First-principles data

RbFeO3 (P63/mmc) by r2SCAN+U → D_calc 4.13 g/cm³, E_hull (compound itself excluded from the hull) 110 meV per atom